Computed values

| Formula | Case | Functional | Remark | Reaction energy E_rxn, non-interacting separate adsorbates [eV] |
|---|---|---|---|---|
| the reaction OH* → H* + O* on Rh(211) precovered with 7.5 C per nm² | 1.07 nm² cell | RPBE//rev-vdW-DF2 | not checked against measurements; the surface itself rearranges; the search may have missed a lower arrangement of the layer; may include a further rebuilding of the surface | 0.25 |